Calculated properties

Calculations on VZn7Hg8O16 in C2/m, #12 with r²SCANh yield an atomic volume of 13.3 Å³/atom.